Computed values

We ran DFT-r2SCAN on tetragonal LaPd₂Zn₂ (I4/mmm) and found that its unsigned quadrupole coupling constant (QCC) of Pd is 110 MHz, its highest-frequency Pd NQR line is 33.1 MHz, its Vzz(Zn) is -0.44 ×10²¹ V/m², its asymmetry parameter η of the Zn EFG tensor is 0.00, its unsigned quadrupole coupling constant (QCC) of Zn is 1.29 MHz and its highest-frequency Zn NQR line is 0.388 MHz.